Computed values

- SrCaPtAl (R3m, #160), (11-20) slab, thickness t = 12.9 Å: HSE06 N(E) within ~0.2 eV of EF 0.669 states/eV per atom
- La2Ir4AlSn3 (P-4m2, #115), neutral Sn vacancy (5-fold site), 30-atom supercell: r2SCAN N(E) within ~0.4 eV of EF 0.659 states/eV per atom
- Mn2As2Se5S3 (P1, #1): rev-vdW-DF2 N(E) within ~0.4 eV of EF 0.369 states/eV per atom, spin polarization near EF -3.49 %, maximum local spin moment 2.590 μ_B, E_mix (ref. MnAsSe4 and MnAsS4, both C2/m) 7.970 meV atom⁻¹
- Zr5In3 (Fmmm), (110) surface, 10.2 Å film: r²SCAN+rVV10 work function Φ 4.23 eV